{"formula": "amorphous SiO2 surface with 1.4 free OH/nm²", "case": "etch step (*O)3Si(OH) + HF(g) + NH3(g) → (*O)3SiF + H2O(g) + NH3(g) (HF replacing OH, with NH3 as the proton's relay), surface Si with pre-reaction bonds to O of 1.62, 1.64, 1.64 and 1.66 Å, of which the 1.62 Å one breaks, lateral cell area 1.45 nm²", "xc": "HSE06-D3(BJ)//r2SCAN+rVV10 with a ωB97M-V cluster correction", "remark": "not checked against measurements; one patch of a glass that a learned potential made; one site of one small amorphous model; the surface is metastable, as it has a lower form", "energy change on co-adsorbing the two unreacted molecules (negative means bound) [eV]": -2.00}